Compound; Symmetry; System; Functional; Remark; ΔE_sub [eV]
cubic NaPd3O4; Pm-3n; Pb_Na defect, 1 in 4; RPBE; doubtful: it includes the strain energy of another functional's geometry; 0.87
tetragonal ZnGa2O4; I41/amd; Al_Zn defect, 1 in 4; PBE; doubtful: it includes the strain energy of another functional's geometry; -1.54
cubic BaSnO3; -; Zr_Sn defect, 1 in 7; PBE; doubtful: it includes the strain energy of another functional's geometry; -6.66
cubic Tl3VS4; I-43m; Se_S defect, 1 in 16; PBEsol; -; 0.22
cubic Li8S3O; Pm-3m; As_O defect, 1 in 4; MACE-MPA-0+D3(BJ) (machine-learned potential); -; 3.70
orthorhombic Ta5Si3; Fmmm; Sb_Si defect (10-fold site), 1 in 12; r2SCAN+SOC; doubtful: it includes the strain energy of another functional's geometry; 1.82
SnGe6Si; P3m1; Al substituting for Sn, 1 in 4; PBEsol; -; -0.19
InGaAlAs3; Cm; Pb substituting for Ga (site 2 of 2), 1 in 6; r²SCAN; -; 1.75
triclinic In3Ga2AlP6; P1; Cd_In defect (site 1 of 2), 1 in 9; SevenNet-l3i5 (machine-learned potential); -; 0.53
rhombohedral InGa4N5; R3m; Si_Ga defect (site 2 of 4), 1 in 12; PET-OMAD-S (machine-learned potential); -; -1.09
cubic SrSiO3; Pm-3m; Ga_Si defect, 1 in 8; PET-OMat-S (machine-learned potential); -; 2.11
orthorhombic LiLaTi2O6; Pmm2; Nb_Ti defect, 1 in 8; r2SCAN+D3(BJ); doubtful: it includes the strain energy of another functional's geometry; 1.67
ZrNbS3Te; P3m1; Sc substituting for Zr, 1 in 4; rev-vdW-DF2; doubtful: it includes the strain energy of another functional's geometry; -0.44
trigonal WCrS2Se2; P3m1; As_S defect (next to 3 Cr), 1 in 8; PBE; doubtful: it includes the strain energy of another functional's geometry; 1.31
tetragonal TiNbCN; P4/mmm; W_Nb defect, 1 in 8; PBEsol; -; 1.49
trigonal NbSnS4; P-3m1; Te_S defect (next to 3 Nb), 1 in 16; PBE+D3(BJ); -; 0.96